Task: estimate the r2SCAN result for InRhTiO5 in P-1, No. 2.
Answer: crystallographic density Dx 6.11 g/cm3 and atomisation energy per atom 5.39 eV per atom

Task: estimate the r2SCAN result for Hf2SiO6 in P2/c, No. 13.
Answer: crystallographic density Dx 7.55 g/cm3, decomposition energy ΔEd (compound minus competing phases) 43 meV per atom and atomisation energy per atom 7.35 eV per atom

Q: What does r²SCAN+U give for Ni2ScNbO6 in P4/nmm, No. 129?
A: The crystallographic density Dx is 4.24 g/cm3 and the decomposition energy ΔEd (compound minus competing phases) is 258 meV per atom.

Q: What does r2SCAN give for Ca3ScAlSb4 in R3c, No. 161?
A: The crystallographic density Dx is 4.26 g/cm3, the decomposition energy ΔEd (compound minus competing phases) is 58 meV per atom and the atomisation energy per atom is 3.66 eV per atom.